DFT results

crystal  symmetry  system  method  result
Au3Ag2Pd3  #119  spin-orbit: if heavy  the Boltzmann equation for a metal (on r²SCAN's electron-phonon coupling, with PBEsol's spin-orbit correction)  phonon-limited electrical resistivity at room temperature (r2SCAN, including any spin-orbit correction) 3.45 μΩ cm; minimum over directions of the phonon-limited resistivity ρ at room temperature (r2SCAN, with SOC correction if any) 3.05 μΩ cm; ratio of worst-direction to best-direction resistivity in r2SCAN, after any SOC correction 1.53; electronic mean free path ℓ at room temperature from r²SCAN, with any spin–orbit coupling correction included 53.0 nm; Drude relaxation time at room temperature 60.1 fs; r2SCAN square-wire resistivity ρ (w = 8 nm, T = 300 K, any SOC correction included) 27.2 μΩ cm
Al5Zn4Ti3  #47  spin-orbit: if heavy  phonons alone in r²SCAN, at 300 K  phonon-limited electrical resistivity at room temperature (r2SCAN, including any spin-orbit correction) 8.82 μΩ cm; electronic mean free path ℓ at room temperature from r²SCAN, with any spin–orbit coupling correction included 17.6 nm
Sn2Y  #63  spin-orbit: if heavy  the Boltzmann equation for a metal (on r²SCAN's electron-phonon coupling, with PBEsol's spin-orbit correction)  phonon-limited electrical resistivity at room temperature (r2SCAN, including any spin-orbit correction) 22.47 μΩ cm; electrical resistivity due to phonon scattering at room temperature along the least resistive direction 16.11 μΩ cm; resistivity anisotropy ρ_max/ρ_min 2.08; electronic mean free path ℓ at room temperature from r²SCAN, with any spin–orbit coupling correction included 7.8 nm; Drude relaxation time at room temperature (r2SCAN, with any spin-orbit correction) 9.1 fs; r2SCAN square-wire resistivity ρ (w = 8 nm, T = 300 K, any SOC correction included) 30.4 μΩ cm
Pt3TeSe2  #164  spin-orbit: if heavy  the Boltzmann equation for a metal (on r²SCAN's electron-phonon coupling, with PBEsol's spin-orbit correction)  phonon-limited electrical resistivity at room temperature (r2SCAN, including any spin-orbit correction) 22.50 μΩ cm; electrical resistivity due to phonon scattering at room temperature along the least resistive direction 17.25 μΩ cm; resistivity anisotropy ρ_max/ρ_min 3.34; electronic mean free path ℓ at room temperature from r²SCAN, with any spin–orbit coupling correction included 6.2 nm; Drude relaxation time at room temperature (r2SCAN, with any spin-orbit correction) 9.5 fs; r2SCAN square-wire resistivity ρ (w = 8 nm, T = 300 K, any SOC correction included) 28.0 μΩ cm
SnSc3N  #221  spin-orbit: if heavy  the Boltzmann equation for a metal (on r²SCAN's electron-phonon coupling, with PBEsol's spin-orbit correction)  phonon-limited electrical resistivity at room temperature (r2SCAN, including any spin-orbit correction) 31.45 μΩ cm; minimum over directions of the phonon-limited resistivity ρ at room temperature (r2SCAN, with SOC correction if any) 31.45 μΩ cm; ratio of worst-direction to best-direction resistivity in r2SCAN, after any SOC correction 1.00; electronic mean free path ℓ at room temperature from r²SCAN, with any spin–orbit coupling correction included 4.7 nm; Drude relaxation time at room temperature 11.1 fs; r2SCAN square-wire resistivity ρ (w = 8 nm, T = 300 K, any SOC correction included) 52.1 μΩ cm
Ti2ScYB8  #191  spin-orbit: if heavy  phonons alone in r²SCAN, at 300 K  phonon-limited electrical resistivity at room temperature (r2SCAN, including any spin-orbit correction) 8.55 μΩ cm; electronic mean free path ℓ at room temperature from r²SCAN, with any spin–orbit coupling correction included 15.7 nm
BeCu3S4  #121  spin-orbit: if heavy  phonons alone in r²SCAN, at 300 K  phonon-limited electrical resistivity at room temperature (r2SCAN, including any spin-orbit correction) 24.81 μΩ cm; electronic mean free path ℓ at room temperature from r²SCAN, with any spin–orbit coupling correction included 8.7 nm
Hf4C3  #12  spin-orbit: if heavy  the Boltzmann equation for a metal (on r²SCAN's electron-phonon coupling, with PBEsol's spin-orbit correction)  phonon-limited electrical resistivity at room temperature (r2SCAN, including any spin-orbit correction) 21.12 μΩ cm; minimum over directions of the phonon-limited resistivity ρ at room temperature (r2SCAN, with SOC correction if any) 14.33 μΩ cm; ratio of worst-direction to best-direction resistivity in r2SCAN, after any SOC correction 2.90; electronic mean free path ℓ at room temperature from r²SCAN, with any spin–orbit coupling correction included 8.9 nm; Drude relaxation time at room temperature 15.5 fs; r2SCAN square-wire resistivity ρ (w = 8 nm, T = 300 K, any SOC correction included) 25.5 μΩ cm